Calculated properties

orthorhombic O2Pb (Pnma), (010) plane strained biaxially by +0.75% | r²SCAN | longest distance from Pb to its first shell of neighbours: 2.316 Å | strain normal to the (010) plane: -0.575 %
β-OPb (Pbcm), pressure: 2 GPa | r2SCAN+rVV10 | longest distance from Pb to its first shell of neighbours: 2.460 Å | change in volume: -5.815 %
monoclinic Ba4I2PbSe (P2/m), (001) plane strained biaxially by -3% | r²SCAN | longest distance from Pb to its first shell of neighbours: 3.368 Å | strain normal to the (001) plane: 2.805 %
PbS (Cmcm), at 6 GPa | r2SCAN+rVV10 | longest distance from Pb to its first shell of neighbours: 2.899 Å | change in volume: -10.22 %